Calculated properties

Crystal; Method; Density [g/cm³]; Mean distance to the nearest neighbour [Å]; Lattice constant a [Å]; Lattice constant c [Å]; Mean distance from the F site to its 18 nearest neighbours [Å]; measured
tetragonal lanthanum oxyfluoride; GGA-PBE; 5.899; 2.386; 4.033; 6.018; 3.298; "a = 4.08, c = 5.798 Å (γ (tetragonal), 298 K, powder X-ray diffraction); LaOF (CaF2 type, Fm-3m): density 6 g/cm³ (X-ray density from lattice constants, X-ray diffraction)"